First-principles data

copper on Al sites in the Al3Sc(111) / N-terminated WC-type TaN(0001) coincidence interface, area per solute 0.87 nm², supercell with 1:4 surface cells, rotation angle 0°, in-plane strains in TaN of -1.6% and -1.6% | r²SCAN (remark: not checked against measurements; an idealized interface, with no sites tried inside the TaN) | lowest segregation energy, referenced to a substitutional site in bulk Al3Sc (negative values favour segregation) 0.08 eV
Mn-for-Sc substitution at the coincidence-type interphase boundary between (111)-oriented Al3Sc and (0001)-oriented Ru, interfacial solute density of one atom per 0.87 nm², 3:13 surface cells in coincidence at 16.1°, ruthenium layer strained by 2.7% and 2.7% | RPBE (remark: not checked against measurements; an idealized interface, with no sites tried inside the Ru) | lowest segregation energy, referenced to a substitutional site in bulk Al3Sc (negative values favour segregation) -0.66 eV
Ti substituting for Sc at the coincidence interface of Al3Sc(111) with Ti-terminated TiN(111), area per solute 0.87 nm², supercell with 1:4 surface cells, rotation angle 0°, in-plane strains in TiN of -3.4% and -3.4% | r²SCAN (remark: not checked against measurements; an idealized interface, with no sites tried inside the TiN) | lowest segregation energy, referenced to a substitutional site in bulk Al3Sc (negative values favour segregation) -0.30 eV
interfacial Mn replacing Sc in the CSL-matched interface of Al3Sc(111) with a two-layer graphene stack, substitutional solute, most compressed Sc site, 0.87 nm² of interface per solute atom, 3:16 commensurate surface cells, in-plane rotation 30°, graphene strained 1.8% and 1.8% | r2SCAN+rVV10 (remark: not checked against measurements; an idealized interface, with no sites tried inside the graphene) | segregation energy from substitutional solution in the Al3Sc bulk (negative when the solute is bound) -0.39 eV